Simulation summary

| Compound | System | Functional | Remark | O K-edge XANES onset energy at σ = 0.25 Mb [eV] | Spectral centroid E_c of the oxygen K-edge absorption in the range 528 to 548 eV [eV] | O K-edge XAS peak position (1st of 2 peaks) [eV] | Energy of the 2nd of 2 maxima in the oxygen K-edge X-ray absorption spectrum [eV] |
|---|---|---|---|---|---|---|---|
| gallium zinc oxide (amorphous, 1 Ga per 1 Zn) | O atom (neighbours Ga at 1.82 Å (which has 4 O), Ga at 1.83 Å (4 O), Zn at 1.96 Å (4 O)), pristine structure from quench run 3, 1 eV line broadening, absolute energy scale set by the measured peak of ZnO | LAK with a full core hole on r²SCAN geometries | such values missed their lab check; a learned potential made the glass | 532.81 | 538.62 | 536.3 | 538.4 |
| indium zinc oxide (amorphous, 5 In per 1 Zn) | O atom (neighbours Zn at 2.07 Å (which has 5 O), In at 2.08 Å (5 O), In at 2.10 Å (6 O), In at 2.20 Å (6 O)), pristine structure from quench run 1, 1 eV line broadening, absolute energy scale set by the measured peak of ZnO | LAK with a full core hole on r²SCAN geometries | such values missed their lab check; a learned potential made the glass | 531.29 | 538.79 | 532.9 | 539.0 |